Simulation summary

Formula & System & Functional & Remark & Result \\
\hline
SiH2I on Si-terminated tetragonal MoSi2(112) at an initial Si adatom coverage of 16.9 × 10¹⁴ cm⁻² & simulation cell of 1.24 nm² in the surface plane & optB88-vdW//rev-vdW-DF2 & the same calculation in rev-vdW-DF2 missed its lab check on clean surfaces; the surface itself rearranges; the layer rearranges into a lower form than its reference; the layer has a lower arrangement that the search missed & formation energy taking SiH4(g), HI(g) and H2(g) as reference states -1.88 eV; E_ads − E_ads(clean surface), positive if weaker -0.10 eV \\
F_O defect in a-In-Ga-O (In/Ga = 3/1) & O site, original bond lengths 1.95 Å (Ga) and 2.14, 2.26, 2.45 Å (In), Fermi energy at the CBM, relative to ½F2 and ½O2 & HISS & a learned potential made the glass; not checked against measurements; one site in one model; includes a lasting rearrangement of the glass & ΔEf (charge -1) 2.15 eV \\
IrO adsorbed on Ir(111) with an O precoverage of 7.8 nm⁻² & simulation cell of 1.03 nm² in the surface plane & RPBE//rev-vdW-DF2 & the same calculation in rev-vdW-DF2 missed its lab check on clean surfaces & formation energy referenced to solid Ir and gas-phase H2O and H2 2.53 eV; E_ads − E_ads(clean surface), positive if weaker 1.28 eV \\
V_O near the a-HfO2/1L-WS2 interface & site with bonds to 4 Hf in the amorphous HfO2 layer, 5.2 Å from interface 1, EF at the top of the monolayer WS2 valence band, with respect to O2 molecules & HISS & one site in one model; not checked against measurements & ΔEf, charge state +1 4.08 eV; ΔEf, charge state 0 6.41 eV \\
cyclo[CCH2CH2CH(O)CHCH2CH2CH] adsorbed on Rh(211) & - & optB88-vdW//rev-vdW-DF2 & the same calculation in rev-vdW-DF2 missed its lab check & formation energy taking H2O(g), CH4(g) and H2(g) as reference states 6.59 eV \\
OH adsorbed on Mo(110) with an Cl precoverage of 8.9 nm⁻² & simulation cell of 1.12 nm² in the surface plane & optB88-vdW//rev-vdW-DF2 & the same calculation in rev-vdW-DF2 missed its lab check on clean surfaces; the layer rearranges into a higher form than its reference, and a lower one may exist & energy of formation from H2O(g) and H2(g) -0.74 eV; E_ads − E_ads(clean surface), positive if weaker 0.72 eV \\
atomic hydrogen adsorbed on Al3Sc(111) exposing both Al and Sc atoms & - & r2SCAN+rVV10//rev-vdW-DF2 & the same calculation in rev-vdW-DF2 missed its lab check & formation energy E_f with respect to gaseous H2 -0.51 eV \\
CH2NC on Co(0001) & - & RPBE//rev-vdW-DF2 & the same calculation in rev-vdW-DF2 missed its lab check & formation energy taking CH4(g), NH3(g) and H2(g) as reference states 4.25 eV \\